DFT results

* NiPt2Te2 (C2/c): r2SCAN+rVV10 heat of formation -0.17 eV per atom
* orthorhombic NiPdGa (No. 62): r2SCAN+rVV10 heat of formation -0.46 eV per atom